When SrRhCuZn in R3m is calculated with r2SCAN, the bulk modulus B is 63 GPa.